Crystal	Space group	Case	Functional	Remark	Result
BN	F-43m	Mg on B's site next to S on N's site, charge 0, atom: Mg with 6 N at 1.79 to 2.44 Å, 1 S at 2.16 Å and 3 B at 2.16 Å, part of the defect	PBEsol ΔSCF on r²SCAN geometries	such values missed their lab check, which had only other elements; the frozen core may make Mg's shifts 10 to 20% too large	Mg 2p core-level shift with respect to Mg_B in the -1 charge state 1.21 eV
alpha-Al2O3	-	Zr-Mg pair (Zr_Al–Mg_Al), charge 0, atom: Mg with 6 O at 1.90 to 2.13 Å, part of the defect	HSE06 ΔSCF on r²SCAN geometries	such values missed their lab check, which had only other elements; the frozen core may make Mg's shifts 10 to 20% too large	Mg 2p core-level shift with respect to Mg_Al in the -1 charge state 0.57 eV